{"formula": "ScLaSi2", "sg": "Amm2", "xc": "DFT-LDA", "ΔH_f [eV atom⁻¹]": -0.71}